## Ni₅Ta₁₁O₃₂ (Cmmm)
r2SCAN results
bulk modulus K: 208 GPa

## AlSbO₄ (aluminum antimonate) (I4₁md)
r2SCAN+rVV10 results
net magnetization: 0.00 μB/atom

## Ta₄C₃As₂ (P3̄m1)
r2SCAN results
atomic volume: 13.6 A^3/atom

## KMn2F5 (Cmmm), ion: F, by: vacancy, directions: 1
r2SCAN+U (on a learned potential's structures, which DFT didn't relax again where its forces were small, with any size correction from that potential's own relaxations) results
activation energy for fluorine migration by the vacancy mechanism along the most favourable path: 0.38 eV

## CsBaPtAu (Pmmn)
r2SCAN results
ΔHf: -0.57 eV atom⁻¹

## Ni2H (Pbcn)
r2SCAN results
remark: the magnetic order is undecided
net magnetization: 0.24 μB/atom

## Ta₅W₄C₁₀ (P1̄), helium in an interstitial position (Heᵢ)
r2SCAN results
change in total cell magnetisation on addition of one helium atom: 0.00 μB

## Rh₈Zn₆Te (P4/mmm)
r2SCAN results
atomic volume: 14.3 A^3/atom